First-principles data

Task: estimate the DFT (PBEsol) result for diffusion of the Co self-interstitial along the Σ11 (113)[1-10] symmetric tilt grain boundary in fluorite CoSi2 (remark: not checked against measurements).
Answer: segregation energy from the same defect in bulk CoSi2 (negative if bound) 0.13 eV